Simulation summary

rev-vdW-DF2 run on α-cristobalite SiO₂(101) surface with 4.9 single silanol groups per nm², band of the bend of OH bonded to Si (mixed with the motion of the slab's own bonds; 2 modes per cell) at the reacting site after the step O-MoCl4* + BEt3 → O-MoEtCl3* + BEt2Cl (earlier: MoCl5 binds at O-H and loses Cl as HCl), cell covering 1.6 square nanometres (remark: such values missed their lab check in r2SCAN+rVV10; the product may have lower forms; less sure, as it couples to atoms that were held) finished: harmonic band position averaged over modes with intensities as weights = 840 1/cm
r2SCAN with semicore states run on amorphous In-Ga mixed oxide with a molar In-to-Ga ratio of 1:5, In atom (bonded to 6 O at 2.08 to 2.57 Å), melt-quench model no. 3, without defects (remark: such values missed their lab check, which had only other elements; a learned potential made the glass) finished: indium-115 quadrupolar coupling C_Q = -189 MHz